First-principles data

PBEsol ΔSCF on r2SCAN+rVV10 geometries predicts that an O atom (bonded to H and Si, and to Hf of the surface; donating an H bond to O) of intact adsorbed SiMe3(OH) on hydroxylated monoclinic HfO2(-111), with 2.3 terminal OH and 2.3 bridging OH per nm² (coverage 0.76 per nm²) (remark: its lab check passed, but had no case like this) has an O 1s BE (vs. E_vac of the adsorbate-free surface, one-point calibration to experiment) of 537.11 eV and an O 1s core-level shift with respect to the substrate line of 1.76 eV.